Cs2Pb2Br3Cl3 (space group Cm)
functional: r2SCAN
CBM effective mass: 0.67 mₑ

NaBiZr2O6 (space group Imm2)
functional: PBEsol
CBM effective mass: 0.72 mₑ